Crystal; Space group; Theory; d ln M/d ln V; Bulk modulus [GPa]
tetragonal Y5InGa2; #140; DFT (r2SCAN); 0.74; 60.2
hexagonal La3MnAlS7; #173; DFT (r2SCAN); 0.17; 59.6